PbNb6O16 (Amm2) / DFT-LDA (remark: doubtful: it includes the strain energy of another functional's geometry) / E_form: -2.77 eV per atom
monoclinic Pb5Se6Zn (C2/m, #12) / HSE06 hybrid DFT / E_form: -0.57 eV per atom
tetragonal CSe4Y5 (I4/m, #87) / r²SCAN+SOC / E_form: -1.81 eV per atom
hexagonal BaInZn (P-6m2, #187) / PET-OMAD-S (machine-learned potential) / E_form: -0.31 eV per atom
monoclinic Pb2S2SeZn (C2, #5) / r2SCAN meta-GGA / E_form: -0.65 eV per atom
GdPtAl4Ge2 (R-3m) / DFT (PBEsol) / E_form: -0.68 eV per atom
rhombohedral Li6Pd (R-3m, #166) / r2SCAN meta-GGA / E_form: -0.15 eV per atom
tetragonal Al2Ge2O7 (P4_32_12, #96) / vdW-DF-cx (remark: doubtful: it includes the strain energy of another functional's geometry) / E_form: -2.22 eV per atom
Pt6Te5S (R32) / r2SCAN meta-GGA / E_form: -0.16 eV per atom
orthorhombic Ba4Ga3Pb (Pmm2, #25) / MS-B86bl (remark: doubtful: it includes the strain energy of another functional's geometry) / E_form: -0.44 eV per atom
tetragonal AlF6Rb3 (I4/mmm, #139) / DFT-LDA (remark: doubtful: it includes the strain energy of another functional's geometry) / E_form: -3.27 eV per atom
orthorhombic AsBa4Br5 (Immm, #71) / DFT-LDA (remark: doubtful: it includes the strain energy of another functional's geometry) / E_form: -2.18 eV per atom